N(CH$_{3}$)$_{2}$ adsorbate layer on the Si termination of TiSi(210) (axis convention b < c < a), 0.97 nm² of surface per periodic cell
functional: rev-vdW-DF2
remark: not checked against measurements
adlayer formation energy per adsorbate at 1.0 nm⁻², from CH$_{4}$(g), NH$_{3}$(g) and H$_{2}$(g): 1.04 eV
adlayer formation energy per adsorbate at 2.1 nm⁻², from CH$_{4}$(g), NH$_{3}$(g) and H$_{2}$(g): 1.07 eV
adlayer formation energy per adsorbate at 3.1 nm⁻², from CH$_{4}$(g), NH$_{3}$(g) and H$_{2}$(g): 1.09 eV
adlayer formation energy per adsorbate at 4.1 nm⁻², from CH$_{4}$(g), NH$_{3}$(g) and H$_{2}$(g): 1.14 eV
adlayer formation energy per adsorbate at 5.1 nm⁻², from CH$_{4}$(g), NH$_{3}$(g) and H$_{2}$(g): 1.31 eV
adlayer formation energy per adsorbate at 6.2 nm⁻², from CH$_{4}$(g), NH$_{3}$(g) and H$_{2}$(g): 1.71 eV

a-Si$_{3}$N$_{4}$ surface bearing 4.3 NH$_{2}$ groups and 4.3 NH groups per nm², reaction [C2H3O2]* + Ru(PhEt)(Et-chd) → [C2H3O2]Ru(PhEt)* + Et-chd (Ru(PhEt)(Et-chd) = (1-ethyl-1,4-cyclohexadiene)(ethylbenzene)ruthenium) at a full inhibitor layer of acetic acid (bound by AcOH + NH2* → C2H3O2* + NH3; 4.3 per nm²), 10 Pa gas pressure, 1.16 nm² cell
functional: transition-state theory on r²SCAN+rVV10
remark: not checked against measurements; from a constrained structure, not a true saddle; its edge-sharing tetrahedra may be unusually reactive; one patch of a glass that a learned potential made; the products lie above the transition state; the slab has a lower form; with estimated vibrations
log10 γ (γ = reaction probability per collision) at 250 °C: -20.5

self-trapped holes (a peroxide at charge +2) in amorphous In-Ga oxide (In:Ga = 1:2), on atoms within a few Å of an O site at the top of the valence band, originally bonded to Ga at 1.95 Å, In at 2.14 Å, In at 2.23 Å, Fermi level at the conduction band minimum, against the perfect film
functional: HSE06 (relaxed in HSE06)
remark: a learned potential made the glass; not checked against measurements, and a related check on crystals missed; one site in one model
defect formation energy, q = +2: 3.04 eV
defect formation energy, q = +1: 1.77 eV

Al/Ta co-doped tetragonal ZrO$_{2}$ (P42/nmc) with 12.5% Al and 12.5% Ta on the cation sites, fully relaxed Zr$_{24}$Al$_{4}$Ta$_{4}$O$_{64}$ supercell, one special quasi-random structure
functional: PBEsol
remark: the same calculation in r2SCAN+rVV10 missed its lab check; the tetragonal cell is distorted, and is tetragonal only on average
total energy relative to the ferroelectric orthorhombic phase (Pca21): -17.7 meV per formula unit

La-doped wurtzite GaN with La on 8.33% of cation sites, fully relaxed Ga$_{44}$La$_{4}$N$_{48}$ supercell, one special quasi-random structure
functional: r²SCAN+rVV10
remark: not checked against measurements
cell length a: 3.248 Å
c-axis lattice parameter: 5.249 Å

N-vacancy defect near the interface between Si$_{2}$N$_{2}$O and Si(001), 3-coordinated site (all Si) in amorphous Si$_{2}$N$_{2}$O, 4.6 Å away from interface 2
functional: TASK
remark: one site in one model; a metastable level in HSE06; the same calculation in HSE06 missed its lab check
trap energy E$_{T}$ − E$_{V}$ for the 0/-1 transition, referenced to the Si valence band: 0.79 eV

interstitial H in a heterostructure of amorphous Al$_{2}$O$_{3}$ between TiN(001) electrodes, at interface 1, 1.1 Å away from the last atomic plane of the electrode, 8.6×10¹³ cm⁻²
functional: PBEsol
remark: one site in one model; only its sign was checked against measurements
ΔSBH for electrons (positive = increase in effective work function): -0.07 eV

I loss from AsI$_{3}$⁺ to give AsI$_{2}$⁺ in the gas phase
functional: ωB97M-V//ωB97X-D3(BJ)
remark: not checked against measurements
ΔE$_{diss}$(0 K): 0.92 eV

gas-phase reaction NiCl2(py) → NiCl2 + pyridine, py: pyridine
functional: PBE0-D3(BJ)
interatomic distance from nickel to the nitrogen atom of the leaving ligand in the reactant: 2.004 Å
total Wiberg-Mayer bond order to the dissociating ligand: 0.33
reciprocal of the compliance constant of the bond that breaks: 137 N/m
q$_{Bader}$(LG), reactant (LG = leaving group): 0.15 e
vertical electronic dissociation energy (unrelaxed fragments): 163 kJ/mol

Mn at the Σ7(111) twist GB in fcc Cu, replacing the least crowded copper atom, one solute atom for every 1.16 nm²
functional: r2SCAN
remark: this method missed its lab check
impurity segregation energy with respect to the substitutional position in bulk Cu (negative = attractive): -0.06 eV

model of the nitrided Si(001)–SiO$_{2}$ interface, Si atom (bonded to 3 O at 1.61 to 1.62 Å and 1 S at 2.10 Å; bonded to the added S; 1.7 Å into the amorphous SiO2 from the interface) at an N dangling bond (backed by two Si) with S in place of the N (charge 0; 2.1 Å into the amorphous SiO2 from the interface) in a stack
functional: r²SCAN ΔSCF on HSE06 geometries
remark: atoms' shifts narrowly missed their lab check; one small model of the interface; the frozen core made Si's shifts 12% too large in test molecules
Si 2p binding energy shift with respect to the same atom without the defect: 0.07 eV

Co [Fm-3m], free-standing [110] nanowire (d = 0.61 nm), 7 atoms in one repeat length
functional: r²SCAN on rescaled PBEsol geometries
remark: this method missed its lab check on elements' work functions
work function Φ: 4.29 eV

the bcc W(110) / 3 atomic planes of N-terminated rock-salt TiN(111) / bcc W(110) junction, listed from the bottom up, matched at 10:9:10 surface cells, strained by up to 1.3%, close-packed rows parallel
functional: r2SCAN
remark: an idealized interface
spacing between the last plane of the lower W and the terminal TiN plane: 1.26 Å
smallest tungsten-nitrogen distance between the lower W and the TiN: 2.06 Å
smallest tungsten-titanium distance between the lower W and the TiN: 2.79 Å

HNEtMe adsorbed on Ru(0001), with a quarter layer of O in hcp hollows (2×2), molecularly adsorbed at 0.99 per nm²
functional: r²SCAN+rVV10
surface preparation energy (distortion to the adsorption geometry): 0.09 eV
deformation energy of the adsorbate: 0.15 eV
interaction energy between the deformed adsorbate and the deformed surface: -1.90 eV
dispersion component of the adsorption energy from the nonlocal correlation functional: -0.48 eV

gas-phase reaction HfCp2Cl2 + C6H5OH → Hf(OC6H5)CpCl2 + CpH, second reactant: a molecular model of a phenolic hydroxyl; surface modeled: an oxidised carbon mask, or a resist
functional: transition-state theory with Eckart tunneling on ωB97M-V//ωB97X-D3(BJ)
remark: not checked against measurements; part of the path wasn't followed, so the barrier may be higher
high-pressure-limit log₁₀(reaction efficiency per collision) at 100 °C: -15.5
high-pressure-limit log₁₀(reaction efficiency per collision) at 200 °C: -13.8
high-pressure-limit log₁₀(reaction efficiency per collision) at 300 °C: -12.6
high-pressure-limit log₁₀(reaction efficiency per collision) at 400 °C: -11.7

cubic Y2O3 [Ia-3], Mn on Y's site, on the 8a site with 6 O neighbours at a mean 2.28 Å
functional: r²SCAN with HSE06 band edges
remark: less sure for a partly filled d or f shell; the host's gap may be too narrow; this method missed its lab check
charge-state transition level (+/0) referenced to the VBM: 2.46 eV
donor ionization energy (+/0): 3.19 eV
acceptor ionization energy (0/−): 3.06 eV
charge-state transition level (0/−) under the CBM: 2.59 eV

the reaction Al(CH3)2* + RuF5* → Al(CH3)2F* + RuF4* on Al-terminated RuAl(100)
functional: rev-vdW-DF2
d(Ru–F) at the transition state for the bond being cleaved: 2.71 Å
transition-state Al–F distance for the bond being formed: 3.89 Å
imaginary frequency of the transition state (magnitude, rigid slab): 201 cm⁻¹
transition-state net Bader charge of the adsorbate: -2.90 e
ΔZPE‡ (forward): -0.04 eV

amorphous InGaZnO4 (cooled at 270 K/ps), O atom (bonded to 1 In and 2 Ga at 1.85 to 2.09 Å), defect-free, quenched sample 6
functional: r2SCAN
remark: such values missed their lab check; a learned potential made the glass
NQCC C_Q for ¹⁷O: 6.08 MHz
asymmetry parameter of the nuclear quadrupole interaction: 0.47

antiparallel bilayer of PtSe2 on SnS2 in AbC CbA stacking, registry given bottom first, anions in caps, strained to a shared lattice constant a
functional: HSE06-D3(BJ) on r²SCAN+rVV10 geometries
remark: not checked against measurements; sensitive to the layer spacing, which this method didn't relax
total energy relative to the AbC AcB stacking: 136.79 meV per unit cell

Yb-doped wurtzite GaN with Yb on 8.33% of cation sites, 0 GPa, Ga$_{44}$Yb$_{4}$N$_{48}$ quasirandom supercell, single configuration, one polar domain
functional: r2SCAN
remark: not checked against measurements
elastic constant C$_{11}$: 325 GPa
elastic constant C$_{12}$: 132 GPa
elastic constant C$_{13}$: 106 GPa
elastic constant C$_{33}$: 335 GPa
elastic constant C$_{44}$: 89 GPa

Rh [Fm-3m], isolated 1.35 nm thick (110) slab, 10-layer slab
functional: PBEsol on rescaled r²SCAN geometries
remark: not checked against measurements
energy per atom relative to the bulk crystal at 0 K: 0.360 eV per atom
excess energy per unit nominal surface area at 0 K: 2.85 J/m^2

wurtzite Zn$_{0.67}$Mg$_{0.33}$O in which Na replaces 4.17% of the cations and 2.08% of the O sites are left vacant for charge compensation, 0 GPa, one Zn$_{30}$Mg$_{16}$Na$_{2}$O$_{47}$ quasirandom supercell, spatially uniform +P to −P switching through P6_3/mmc
functional: LDA
remark: not checked against measurements
energy barrier for polarization reversal: 43.9 meV per formula unit
energy difference between the reversed and initial states at fixed dopant positions: 4.7 meV per formula unit
P$_{s}$ = ΔP/2 along the c axis: 79.3 μC/cm2

the reaction SiHN(C(CH3)(NCH3))(CH3)* → SiN(C(CH3)(NCH3))(CH3)* + H* on Sc/Si-terminated ScSi(010) (axes c < a < b)
functional: harmonic transition-state theory on rev-vdW-DF2
remark: this method missed its lab check on barriers; the program warned about an electronic state
log₁₀ of the forward rate constant k$_{f}$ (s⁻¹) at 200 °C: 9.2
log₁₀ of the forward rate constant k$_{f}$ (s⁻¹) at 300 °C: 10.0
log₁₀ of the forward rate constant k$_{f}$ (s⁻¹) at 400 °C: 10.5
300 °C reverse rate constant per site at unit coverages, log10(k/s⁻¹): 7.9

bare Mo(110) slab, reaction Ru(tmm)(CO)3 → C7H5O3Ru* + H* (by C-H scission; Ru(tmm)(CO)3 = tricarbonyl(trimethylenemethane)ruthenium) at a full inhibitor layer of butanal (bound by butanal → C4H7O* + ½ H2; 5.9 per nm²), less one molecule per cell,, cell footprint 1.54 nm²
functional: r²SCAN+rVV10
remark: an unconfirmed saddle; the inhibitors move aside, over an unknown barrier
q$_{B}$(reacting Mo, TS) from Bader charge analysis: 0.31 e
q$_{B}$(reacting C, TS) from Bader charge analysis: -0.47 e
q$_{B}$(reacting H, TS) from Bader charge analysis: -0.14 e

MoOCl4 adsorbed on Si-terminated Mo3Si(110)
functional: optB88-vdW//rev-vdW-DF2
remark: the same calculation in rev-vdW-DF2 missed its lab check
surface binding energy of the adsorbate, E$_{b}$ (negative if bound): -3.50 eV
ΔE$_{form}$ (ref. Mo(s), HCl(g), H$_{2}$O(g), H$_{2}$(g)): -4.65 eV

diamond-cubic Ge, substitutional S dopant, 1 × 10²⁰ cm⁻³ defects in the +1 charge state, 1 unpaired electron each, at 300 K in the relaxation time approximation, excluding scattering by free carriers
functional: r²SCAN + T-matrix and Boltzmann transport
remark: this method missed its lab check on dopants that give free carriers; leaves out scattering by the defect's spin or reorientation; sensitive to a small gap between the defect's levels
phonon frequency at 50% thermal conductivity accumulation: 1.1 THz
phonon mean free path (MFP) at which cumulative κ reaches 50% of the total: 410 nm

two-atom system of uncharged F and Ga in free space, lowest electronic state located, positive if the negative end points away from Ga
functional: scalar-relativistic r²SCAN
dipole moment at a separation of 0.45 Å: 2.93 D
dipole moment at a separation of 0.5 Å: 3.33 D
dipole moment at a separation of 0.6 Å: -3.28 D
dipole moment at a separation of 0.7 Å: -2.97 D
dipole moment at a separation of 0.8 Å: -3.44 D
dipole moment at a separation of 0.9 Å: -3.20 D

amorphous In-Ga-O with In:Ga = 2:1, In atom (neighbours O at 2.09, 2.12, 2.17, 2.18, 2.19 and 2.26 Å; nearest metal Ga at 2.87 Å; 2.56 Å from the defect) at interstitial H (charge +1; as a hydroxyl; nearest metals In at 2.6 Å, In at 2.6 Å, In at 2.9 Å, In at 3.2 Å and Ga at 3.4 Å)
functional: r2SCAN
remark: such values missed their lab check, which had only other elements; a learned potential made the glass
C_Q(¹¹⁵In): -142 MHz
asymmetry parameter of the nuclear quadrupole interaction: 0.60

a-In–Ga–Zn–O with cation ratio In:Ga:Zn = 3:1:2, O atom (bonded to 1 In, 1 Ga and 1 Zn at 1.85 to 2.08 Å) (the lower in coupling of 2 such), undefected host, quenched structure no. 6
functional: r2SCAN
remark: such values missed their lab check; a learned potential made the glass
NQCC C_Q for ¹⁷O: 3.97 MHz
asymmetry parameter of the nuclear quadrupole interaction: 0.62

the reaction CH3NCH* → CH3N* + CH* on Al/Co-terminated CoAl(110)
functional: optB88-vdW//rev-vdW-DF2
remark: the same calculation in rev-vdW-DF2 missed its lab check
reaction barrier measured from the adsorbed reactant: 1.08 eV

gaseous WF5(NH2), name: amidopentafluorotungsten
functional: binary-encounter-Bethe (BEB) theory on Hartree-Fock orbitals with an ωB97M-V threshold
remark: not checked against measurements; Hartree-Fock's electronic state may differ from DFT's
electron-impact ionization rate constant (Maxwellian EEDF, T$_{e}$ = 2 eV): 3.9e-17 m³/s
electron-impact ionization rate constant (Maxwellian EEDF, T$_{e}$ = 3 eV): 4.6e-16 m³/s
electron-impact ionization rate constant (Maxwellian EEDF, T$_{e}$ = 5 eV): 4.7e-15 m³/s
electron-impact ionization rate constant (Maxwellian EEDF, T$_{e}$ = 10 eV): 3.8e-14 m³/s

free-standing TiO$_{2}$(100) thin film (rutile, P42/mnm, 6 cation layers), 2×2 in-plane cell, uptake of 3 HF per face per 54 Å²
functional: r²SCAN+rVV10
remark: the same calculation in HSE06 missed its lab check; sensitive to the arrangement of H; the k-mesh can miss a band edge
IP (bulk VBM, average of both sides): 7.62 eV